Calculated properties

With rev-vdW-DF2, we obtain for Sb_Sc^× in Ag2ScSb (P4/mmm) (32-site supercell) a D(E) averaged from about 0.4 eV below to about 0.4 eV above EF of 0.337 states/eV per atom.
Calculations on Nb2Co5Ir (I4/mmm) with DFT-LDA yield a D(E) averaged from about 0.4 eV below to about 0.4 eV above EF of 1.039 states/eV per atom.
Calculations on Fe substituting for Ni in PdNiGe (P4/nmm) (25% Fe) with DFT (PBEsol) yield a D(E) averaged from about 0.4 eV below to about 0.4 eV above EF of 0.513 states/eV per atom, a DOS spin polarization near EF of -35.54 %, a net spin magnetization integrated over the cell of 0.768 μ_B and a maximum atom-resolved spin moment of 0.837 μ_B.
With mBEEF, we obtain for Pd12Hf2TiSc (I4/mmm) a D(E) averaged from about 0.4 eV below to about 0.4 eV above EF of 0.178 states/eV per atom and a mixing energy relative to ScHfPd6 and TiHfPd6 in the P4/mmm structure of -11.79 meV per atom.
With DFT (r2SCAN), we obtain for a neutral Sb vacancy (next to 10 Ti) in Ti10AuSb5 (C2) (32-atom cell) a D(E) averaged from about 0.4 eV below to about 0.4 eV above EF of 0.935 states/eV per atom.
With DFT (PBEsol), we obtain for Y4Ni6TlInGe8 (I-42m) a D(E) averaged from about 0.4 eV below to about 0.4 eV above EF of 0.378 states/eV per atom, a maximum zone-centre vibrational frequency of the computational cell of 306.7 1/cm and a mixing energy relative to Y2Ni3TlGe4 and Y2Ni3InGe4 in the P-4m2 structure of 0.226 meV per atom.
With BEEF-vdW, we obtain for Cd substituting for Zn (site 2 of 2) in Sr2AuZn3 (Fmmm) (1 in 18) a D(E) averaged from about 0.4 eV below to about 0.4 eV above EF of 0.625 states/eV per atom.
With hybrid DFT (HSE06), we obtain for Va_Si^× (site 3 of 3) in Nb3Ti3Si4 (Amm2) (30-site supercell) a D(E) averaged from about 0.4 eV below to about 0.4 eV above EF of 0.371 states/eV per atom.